Crystal & Symmetry & System & Theory & Remark & Result \\
\hline
shorted LaNiO$_{3}$(001)/KNbO$_{3}$(001)/LaNiO$_{3}$(001) MFM stack (tetragonal P4mm ferroelectric, NiO$_{2}$ electrode termination) & - & KO-terminated film of 17 cation planes, cubic perovskite LaNiO$_{3}$ electrodes coherently strained to the film, sharp interfaces, monodomain & PBEsol on r2SCAN+rVV10 geometries & the same calculation in r2SCAN+rVV10 missed its lab check; sensitive to spin; carriers spilled into the film in r2SCAN+rVV10, so barriers and fields reflect a pinned band edge, not the interface; includes any change in the interface's bonding & change in electron barrier height on polarisation reversal (pointing away from the electrode minus towards it) 0.60 eV \\
first intermediate in the aqueous cleavage of the Si-O bond of SiF3-OSi(OH)3 (a cluster model of SiO2) by HF with H3O⁺ & - & 3 further explicit waters, etchant at 1 mol/L, its parts already together, associative path; at this point: adduct & ωB97M-V/SMD//B3LYP-D4 & - & bond order (Wiberg) of the Si–O linkage to the departing fragment 0.68; intrinsic atomic orbital partial charge on the central silicon atom 2.06 e; IAO partial charge of the leaving oxygen atom -1.02 e \\
tetragonal tungsten disilicide & I4/mmm & C11b structure, [001] tension at a constant hydrostatic pressure of 8 GPa, other stress components relaxed, stress and strain relative to the hydrostatic state & DFT-r2SCAN & - & frequency of the softest non-translational phonon mode in a small supercell under 5% tensile strain (negative values denote imaginary modes) 3.71 THz; frequency of the softest non-translational phonon mode in a small supercell under 7.5% tensile strain (negative values denote imaginary modes) 2.49 THz \\
β-silicon nitride & - & magnesium–carbon complex (MgSi–CSi), charge -2, atom: N with 1 C at 1.32 Å, 1 Si at 1.72 Å and 1 Mg at 2.02 Å, 1.3 Å from the defect & r2SCAN ΔSCF & such values missed their lab check & N 1s core-level shift relative to the same site in the perfect crystal -1.06 eV; ΔE$_{B}$(N 1s) relative to the perfect-crystal N site average -0.96 eV; initial-state N 1s binding-energy shift with respect to the corresponding site in the pristine crystal -0.98 eV; core-hole screening component of the nitrogen 1s XPS chemical shift vs. the same crystallographic site in the defect-free crystal -0.08 eV \\